First-principles data

At the HSE06+D3(BJ) level, C26H12S8 (P-1, No. 2) (remark: doubtful: it includes the strain energy of another functional's geometry) shows a formation energy of 0.11 eV/atom.